Simulation summary

Q: What does HSE06 give for a pair made of substitutional W on the Hf site and substitutional La on the Zr site (WHf–LaZr) in hafnium zirconate (HfZrO4) (space group No. 7) (polar orthorhombic phase, Hf and Zr in alternate (001) planes, charge -1, spin 1, about C1 symmetry, nucleus: Zr with 7 O at 2.04 to 2.25 Å, 3.43 Å from the atom with the most spin) (remark: not checked against measurements; the sign means little, as η is near 1)?
A: The e²qQ/h (⁹¹Zr) is 14.8 MHz and the asymmetry of the EFG tensor is 0.91.

Task: estimate the r2SCAN on HSE06 geometries result for substitutional Sr on the Zr site (SrZr) in monoclinic zirconium(IV) oxide (charge -1, spin 1/2, about C1 symmetry, nucleus: Zr with 7 O at 1.98 to 2.34 Å, 2.11 Å from the atom with the most spin) (remark: this charge is never the stable one).
Answer: e²qQ/h (⁹¹Zr) -42.1 MHz and Voronoi atomic spin population ρ -0.013 electrons